First-principles data

r2SCAN-D4//rev-vdW-DF2 gives solid Co(C7H10N2)2(C8H5F3NO)2 (C7H10N2 has SMILES CN(C)c1ccncc1, C8H5F3NO has SMILES [O-]C(=Cc1ccccn1)C(F)(F)F) (crystalline molecular solid, P-1 symmetry, primitive-cell Z = 1) (remark: the same calculation in rev-vdW-DF2 missed its lab check on differences between like compounds; melting and decomposition are ignored; this method overstates metal-organics' vapor pressures, on average over tenfold; a free molecule has an imaginary mode; a very soft mode may overstate the entropy and pressure) a decadic logarithm of the saturation pressure p<sub>sat</sub> in Pa at 25 °C of -15.4, a decadic logarithm of the saturation pressure p<sub>sat</sub> in Pa at 275 °C of 1.5, a decadic logarithm of the saturation pressure p<sub>sat</sub> in Pa at 325 °C of 3.1, a decadic logarithm of the saturation pressure p<sub>sat</sub> in Pa at 375 °C of 4.5 and a solid–vapour equilibrium temperature at 1 Torr of 567 K.
HSE06 gives a pair made of a missing oxygen atom and yttrium substituting for hafnium in monoclinic HfO<sub>2</sub> (charge 0, spin 1/2, on the O site with 3 Hf at a mean 2.08 Å, about C1 symmetry, nucleus: O with 3 Hf at 2.10 to 2.26 Å and 1 Y at 2.29 Å, 4.5 Å from the atom with the most spin) a spin-up minus spin-down p occupation in the atom's PAW sphere of 0.011 electrons.
HSE06 gives an interstitial platinum atom in rhombohedral LaAlO<sub>3</sub> in R-3c (remark: a lower state may be missing; a further charge may be stable; this method missed its lab check) a most positive thermodynamically stable charge state of 2 e and a lowest stable defect charge state of 0.00 e.
HSE06-D3(BJ)//r2SCAN+rVV10 with a ωB97M-V cluster correction predicts that the etch step (*CH2)SiF2(CH3) + HF(g) + NH3(g) → *CH3 + NH3(g) + SiF3(CH3)(g) (HF breaking the last Si-C back bond, with NH3 as the proton's relay) on SiO<sub>2</sub>(101) surface in the α-cristobalite phase with a silanol number of 4.9 OH/nm² (single silanols) (computational cell spanning 1.63 nm² in the surface plane) (remark: r2SCAN+rVV10 missed its lab check on barriers; a higher saddle may lie on the way; the saddle covers only a later part of the step) has a ΔE‡ measured from the separated reactants of 0.18 eV.
r2SCAN + a Boltzmann size-effect model predicts that B2 PdAl in Pm-3m ((001) top surface, current in that plane and perpendicular to [100], single crystal with fully diffuse surfaces) (remark: not checked against measurements; its bulk resistivity comes from a calculation that missed its lab check) has a 295 K resistivity of a square nanowire, 5 nm × 5 nm cross-section of 24.7 uOhm cm, a 295 K resistivity of a square nanowire, 10 nm × 10 nm cross-section of 16.8 uOhm cm and a 295 K resistivity of a square nanowire, 20 nm × 20 nm cross-section of 12.3 uOhm cm.
r2SCAN + a Boltzmann size-effect model gives ScGe in Cmcm (grain-boundary-free, perfectly rough surfaces (p = 0), orientationally averaged) (remark: not checked against measurements; its bulk resistivity comes from a calculation that missed its lab check) a 295 K resistivity of a square nanowire, 5 nm × 5 nm cross-section of 104 uOhm cm, a 295 K resistivity of a square nanowire, 10 nm × 10 nm cross-section of 68.9 uOhm cm, a 295 K resistivity of a square nanowire, 20 nm × 20 nm cross-section of 51.5 uOhm cm and a 295 K resistivity of a square nanowire, 50 nm × 50 nm cross-section of 41.7 uOhm cm.
scalar-relativistic PBE0 gives an isolated pair of neutral Si and Cs atoms (lowest electronic state found, head-on collision, by centre-of-mass energy) (remark: not checked against measurements) a minimum internuclear distance at a collision energy of 1000 eV of 0.566 Å and a minimum internuclear distance at a collision energy of 3000 eV of 0.3789 Å.
r2SCAN+rVV10 predicts that the etch step *IrO + *O → IrO2(g) (the Ir is an adatom, and takes O from the terrace) on (111) surface of iridium carrying 1.0 O per nm² on the terrace (simulation cell with a 1.02 nm² cross-section parallel to the surface) (remark: not checked against measurements) has an energy of reaction to the adsorbed products, desorption energy not included of 0.57 eV.